Cs3In2I5 (C2/m) by PET-MAD-S 1.6 (machine-learned potential) (remark: without LO-TO splitting) -> highest phonon wavenumber at q = 0 (without LO–TO splitting) 78 1/cm